Computed values

crystal, functional, bulk elastic modulus [GPa]
β-pyrochlore RbOs2O6, PBEsol, 140